Mo (molybdenum) (space group Im-3m), ordered alloy formed by replacing 1 out of every 16 Mo atoms with Ru, Mo15Ru cell in Pm-3m, no net charge by r²SCAN (remark: good to about 1 Å³) => volume change per Ru atom relative to the pure host -2.0 Å^3